First-principles data

tetragonal Be1 Te2 Zn1 (P-4m2, no. 115) by AMSET without the carriers' screening of phonons (r2SCAN's bands fitted to HSE06's, with spin-orbit coupling) → ratio of POP to total scattering rate for electrons in the pristine crystal at T = 300 K 96 %, thermoelectric power factor (PF) anisotropy ratio, best/worst axis, with electron doping optimised for the best axis (AMSET, T = 300 K) 1.4, n-type PF_max at 300 K (AMSET, best axis) 4.7 μW/(cm K²), electron conductivity σn at 300 K (10¹⁹ electrons/cm³, AMSET) 142 S/cm, electron mobility at n = 10¹⁹ cm⁻³ and 300 K (AMSET) 89 cm2/V·s
tetragonal Cu2 Ge1 Mg1 Te4 (I-42m, no. 121) by AMSET without the carriers' screening of phonons (r2SCAN's bands fitted to HSE06's, with spin-orbit coupling) → ratio of POP to total scattering rate for electrons in the pristine crystal at T = 300 K 81 %, thermoelectric power factor (PF) anisotropy ratio, best/worst axis, with electron doping optimised for the best axis (AMSET, T = 300 K) 1.3, n-type PF_max at 300 K (AMSET, best axis) 22.1 μW/(cm K²), electron conductivity σn at 300 K (10¹⁹ electrons/cm³, AMSET) 352 S/cm, electron mobility at n = 10¹⁹ cm⁻³ and 300 K (AMSET) 219 cm2/V·s